Ge9Si (Imm2, #44) (temperature: 300) was studied in Boltzmann equation in r2SCAN, where its average κL (r2SCAN, 300 K) equals 41.9 W/(m·K), its r2SCAN BTE phonon thermal conductivity κph in the direction of poorest heat conduction at room temperature equals 34.38 W/(m·K), its ratio of maximum to minimum directional lattice thermal conductivity at room temperature from the Boltzmann transport equation with the r2SCAN functional equals 1.44, its average relative linewidth ⟨Γ/ω⟩ at room temperature from the r2SCAN phonon Boltzmann equation equals 0.39 % and its relative coherence contribution to the lattice thermal conductivity at room temperature (BTE, r2SCAN) equals 0.55 %.
Y3CaTe4 (Pm-3m, #221) was studied in r2SCAN+rVV10, where its ρ_calc equals 5.77 g cm⁻³, its E_compound − E_competing phases equals 38 meV atom⁻¹, its cohesive energy of the solid equals 4.78 eV atom⁻¹ and its DOS at EF equals 0.49 per eV per atom.
SnTiRa2O6 (Fm-3m, #225) was studied in HSE06, where its net magnetic moment μ equals 0.00 μB per atom.
SnSi4Se6S4 (I-4, #82) was studied in HSE06, where its calculated direct gap Eg^dir equals 2.86 eV, its ρ_calc equals 2.42 g cm⁻³ and its E_compound − E_competing phases equals 18 meV atom⁻¹.
Experiment gives ZrN (Fm-3m) a formation enthalpy of -1.8928 eV/atom (298.15 K). ZrN (P6_3/mmc, #194) was studied in r2SCAN, where its ΔEf equals -1.89 eV atom⁻¹.
Within r2SCAN, LiNaGeP2 (P2/m, #10) is found to have a ρ_calc of 2.78 g cm⁻³, an E_compound − E_competing phases of 37 meV atom⁻¹ and a cohesive energy of the solid of 3.10 eV atom⁻¹.
Within LDA, CuTe2 (Pa-3) is found to have a net magnetic moment μ of 0.00 μB per atom.
FeAs2 (Pnnm) was studied in strained cells' levels (r2SCAN, without spin-orbit coupling), where its electron DP constant equals 1.6 eV.
BeCdTe2 (I-42d, #122) was studied in r2SCAN+rVV10, where its net magnetic moment μ equals 0.00 μB per atom.
Within r2SCAN, AgBa5P3 (P6_3/mcm, #193) is found to have a ΔEf of -0.99 eV atom⁻¹.
Within HSE06, Tm9Ca4O8H4F15 (P6_3mc, #186) (remark: 4f levels left out) is found to have a calculated direct gap Eg^dir of 3.18 eV.
PbHfF6 (Cmme) was studied in r2SCAN, where its ΔEf equals -3.57 eV atom⁻¹.
Within r2SCAN, K6Ta3Nb3O24B4 (P-62m, #189) is found to have an E_compound − E_competing phases of 1 meV atom⁻¹.
Within r2SCAN, GaTa3C (Cmcm, #63) is found to have a net magnetic moment μ of 0.00 μB per atom.
Within HSE06, SnGeTeS (R3m, #160) is found to have a calculated band gap of 0.66 eV.
Ta2SnCoO8 (Cmmm, #65) was studied in PBEsol, on the structure from r2SCAN+U, where its optical dielectric constant ε∞ (PBEsol) equals 6.35.
Within Boltzmann equation in r2SCAN, CO2-V (temperature: 300) is found to have a Tr(κL)/3 at room temperature from DFT (r2SCAN) and the Boltzmann transport equation of 127.59 W/(m·K), a smallest principal value of the lattice thermal conductivity tensor at room temperature calculated with the r²SCAN functional of 125.2 W/(m·K), a ratio of maximum to minimum directional lattice thermal conductivity at room temperature from the Boltzmann transport equation with the r2SCAN functional of 1.06, an average relative linewidth ⟨Γ/ω⟩ at room temperature from the r2SCAN phonon Boltzmann equation of 0.36 % and a relative coherence contribution to the lattice thermal conductivity at room temperature (BTE, r2SCAN) of 0.29 %.
Within r2SCAN, CaSO4 (I4_1/amd, #141) is found to have a net magnetic moment μ of 0.00 μB per atom.
Within r2SCAN+rVV10, Tl4Rb3Br7 (Cmmm, #65) is found to have a calculated band gap of 3.00 eV.
Within HSE06+D3, MgH2 (Cmce, #64) is found to have a calculated band gap of 4.17 eV.
Within strained cells' levels (r2SCAN, without spin-orbit coupling), NbAg3Se4 (P-43m, #215) (temperature: 900, bands: hse06, carriers: electrons, doping: 19) is found to have an electron DP constant of 2.4 eV.
ZrRu2Ge (Fm-3m, #225) (temperature: 300) was studied in Boltzmann equation in r2SCAN+rVV10, where its average lattice thermal conductivity at room temperature (r2SCAN+rVV10) equals 19.6 W/(m·K), its r2SCAN BTE phonon thermal conductivity κph in the direction of poorest heat conduction at room temperature equals 19.62 W/(m·K), its ratio of maximum to minimum directional lattice thermal conductivity at room temperature from the Boltzmann transport equation with the r2SCAN functional equals 1.00, its average relative linewidth ⟨Γ/ω⟩ at room temperature from the r2SCAN phonon Boltzmann equation equals 0.35 % and its relative coherence contribution to the lattice thermal conductivity at room temperature (BTE, r2SCAN) equals 0.85 %.
Within r2SCAN, PtCs3 (Pnma, #62) (element: Pt) is found to have a mean Pt 4f7/2 core-level shift due to screening of 1.07 eV.
ZnHf2Zr3Ta2O16 (P-1) was studied in r2SCAN, where its calculated band gap equals 3.44 eV.